## ScLaSb (I4/mmm)
r²SCAN+rVV10 results
energy gain of the FM state over the most stable alternative spin configuration: 5.6 meV per magnetic atom